Calculations on one impact of a neutral 25 eV Ar atom on Cl-terminated Si(100)-(2×1) (one Cl per dimer atom) (incident along the normal, on a line that passes 1.91 Å from Si 1.2 Å below the top and 0.14 Å from Si 2.5 Å below the top, slab at 0 K, depths below the host's highest atom, negative above it) with r2SCAN molecular dynamics (remark: one trajectory, not a mean) yield a potential energy change at 1.2 fs of -0.03 eV, a potential energy change at 7.1 fs of 0.05 eV, a potential energy change at 13 fs of 0.42 eV, a potential energy change at 19 fs of 1.15 eV, a potential energy change at 25.1 fs of 1.56 eV and a potential energy change at 31.2 fs of 1.19 eV.